Simulation summary

1. amorphous HfO2 with 6.7 OH per nm², reaction BuSH → SBu* + H* (by S-H scission; BuSH = butanethiol), 1.19 nm² cell, gas at 10 Pa: transition-state theory on r2SCAN+rVV10 (remark: this method missed its lab check on sticking probabilities; one patch of a glass that a learned potential made; the product can fall back, so it assumes a further step that takes 1 s; the product is barely a minimum; with estimated vibrations) log10 of the net rate per site in s⁻¹, ignoring competing reactions (150 °C) -3.9, log10 of the net rate per site in s⁻¹, ignoring competing reactions (250 °C) -5.9, log10 of the net rate per site in s⁻¹, ignoring competing reactions (350 °C) -7.2, log10 of the net rate per site in s⁻¹, ignoring competing reactions (450 °C) -8.1
2. gas-phase reaction Rh(MeCp)(CO)2 + H2 → RhH(CO)2 + MeCpH: ωB97M-V//PBE0-D3(BJ) (remark: not checked against measurements; the saddle lies below the separated products; oxidative addition wasn't searched) activation enthalpy at 298 K (one step, from separated reactants) 153.5 kJ/mol, Gibbs energy of activation at 298 K and 1 bar (one step, from separated reactants) 186 kJ/mol, Gibbs energy of activation at 500 K and 1 bar (one step, from separated reactants) 210 kJ/mol, Gibbs energy of activation at 700 K and 1 bar (one step, from separated reactants) 235 kJ/mol
3. formation of NHN* and H* from NH2N* on the Mo/N-terminated β-Mo2N(001) slab: optB88-vdW//rev-vdW-DF2 (remark: the same calculation in rev-vdW-DF2 missed its lab check) activation barrier from the adsorbed reactant 0.76 eV
4. bare TiN(100) surface, reaction [C4H12NSi]* + Hf(NMe2)4 → NMe2* + [C4H12NSi]Hf(NMe2)3* (Hf(NMe2)4 = tetrakis(dimethylamido)hafnium) at a full inhibitor layer of bis(dimethylamino)dimethylsilane (bound by SiMe2(NMe2)2 → SiC4H12N* + C2H6N*; 1.1 per nm²), 1.78 nm² surface unit cell, gas-phase pressure of 10 Pa: transition-state theory on rev-vdW-DF2//r2SCAN+rVV10 (remark: not checked against measurements; a higher saddle may lie on the way; an unconfirmed saddle; other bonds change too; with estimated vibrations) Arrhenius activation energy of the reaction from the adsorbed state (250 °C) 2.58 eV, log10 of the rate constant of the reaction from the adsorbed state in s⁻¹ (250 °C) -17.1, log10 of the reverse rate constant in s⁻¹ (250 °C) 3.9, log10 of the forward rate per site in s⁻¹, ignoring the reverse reaction (250 °C) -26.6
5. Nb adlayer on the Si-terminated NbSi2(10-12) surface, surface cell area 1.53 nm²: RPBE//rev-vdW-DF2 (remark: not checked against measurements; the surface itself rearranges; at best metastable in rev-vdW-DF2; lies above a mixture of thinner and denser layers in rev-vdW-DF2; may be far too high, as forms that rebuild the surface were set aside) mean formation energy per adsorbate (11.7 per nm², against Nb(s)) 0.27 eV
6. low quartz (silica), Ir interstitial defect, charge -1, atom: Ir with 2 O at 2.05 to 2.12 Å and 2 Si at 2.28 Å, part of the defect: DFT (r2SCAN) Bader charge of Ir (ground state) -0.74 e
7. amorphous HfO2 between TaN(001) electrodes with 4.8 more O per nm², Hf atom (bonded to 6 O at 2.06 to 2.33 Å and 1 N at 2.23 Å; 2.4 Å into the amorphous HfO2 from the electrode's outer plane) in a stack: PBEsol ΔSCF on r2SCAN geometries (remark: atoms' shifts narrowly missed their lab check; one small model of the interface; the stack has a lower, rebuilt form; the oxide's binding energies are probably too high) difference of the Hf 4f binding energy from that of gaseous HfF4 (the solid's counted from the Fermi level, and the gas's from the vacuum level) -8.60 eV
8. interstitial H at the interface between SiO2 and Si0.75Ge0.25(001) strained to the Si lattice, 2.0 Å into the amorphous SiO2 from interface 2, bonded to 1 O at charge +1, bonded to 1 H at charge -1, Fermi level at the VBM of Si0.75Ge0.25, against H2 molecules: DFT (r2SCAN) (remark: one site in one model; not checked against measurements) formation energy (charge +1) 1.01 eV